Computed values

Q: What does ωB97X give for a Se_Te center in magnesium telluride MgTe₂ (Pnnm) (1 out of 32)?
A: The calculated widest gap in the density of states around EF is 5.845 eV and the calculated E_gap (HOMO-LUMO) is 5.845 eV.

Task: estimate the DFT (r2SCAN) result for a N_O center (site 4 of 8) in ordered Mg₀.₃₇₅Cd₀.₂₅Zn₀.₃₇₅O (Cm) (1 out of 16).
Answer: cell length a 22.24 Å, length of lattice vector b 3.341 Å, c lattice constant 5.750 Å, mean dopant–neighbour distance over the 4 closest atoms 2.032 Å and relative change in mean atomic volume 0.702 %

Q: What does rMS-RPBEl give for a Va_Pd× center (next to 7 Ga, 1 Hf and 6 Pd) in HfPd₃Ga₂ intermetallic (P3̄m1) (supercell of 36 atoms)?
A: The density of states within about 0.4 eV of the Fermi energy is 0.437 states/eV per atom.

Q: What does HISS give for the manganese gallium germanide Mn₈GaGe₃ (Amm2)?
A: The density of states within about 0.4 eV of the Fermi energy is 0.272 states/eV per atom, the spin polarization around the Fermi energy is -5.11 % and the max. atomic spin moment ms is 4.377 Bohr magnetons.

Q: What does WC give for the (100) surface of Co₃PdNi₃ intermetallic (I4mm) (5.0 Å thick layer)?
A: The work function φ is 4.68 eV.

Task: estimate the DFT (LDA) result for the (100) surface of Zr4TiIn3 (I4/mmm) (4.3 Å film).
Answer: work function φ 4.03 eV

Q: What does DFT (r2SCAN) give for a Cd_Al center (12-fold site) in YCoAl₅ intermetallic (P4/mmm) (1 out of 20) (remark: doubtful: the k-mesh, or the interpolation on it, may be too coarse)?
A: The density of states within about 0.4 eV of the Fermi energy is 0.275 states/eV per atom.

Task: estimate the SevenNet-0 (machine-learned potential) result for RuNi₂Cu₂ intermetallic (R3̄m).
Answer: volume 12.1 Å³ per atom